We ran transition-state theory on optB88-vdW//r²SCAN+rVV10 (no better than guessing on published processes) on the initial uptake of MoCl5 after the inhibitor acetylacetone (enol) (100 Pa; a full layer wherever it stays) on bare Pt(111) versus amorphous SiO2 with 4.1 OH per nm² (precursor at 10 Pa) (remark: r2SCAN+rVV10 missed its lab check on sticking probabilities; first steps on ideal surfaces, not a film's selectivity; one patch of a glass that a learned potential made; the slab has a lower form; this approach missed its lab check on selectivity; uptake on SiO2 may be too low) and found that its base-10 logarithm of the uptake rate on Pt(111) relative to SiO2 at 250 °C is -4.6, its base-10 logarithm of the uptake rate on Pt(111) relative to SiO2 at 400 °C is -4.3 and its base-10 logarithm of the uptake rate on Pt(111) relative to SiO2 at 550 °C is -3.8.